Computed values

- Si, In–Cr defect pair (In_Si–Cr_i), charge 0, spin 5/2, about C3v symmetry, nucleus: Si with 4 Si at 2.32 to 2.36 Å, 4.82 Å from the atom with the most spin, mean of 3 alike: PBEsol on HSE06 geometries net spin on the atom (in its Voronoi cell) 0.029 electrons
- 4H-SiC (space group P63mc), interstitial Mo, 4H polytype, charge +2, spin 1, about Cs symmetry, nucleus: Si with 4 C at 1.86 to 1.88 Å, 3.97 Å from the atom with the most spin: r²SCAN on HSE06 geometries (remark: the ground state is unsure) net spin on the atom (in its Voronoi cell) 0.009 electrons